Calculated properties

TiVMnNi [P4mm] / PET-OMat-S (machine-learned potential) / average volume per atom 13 Å³/atom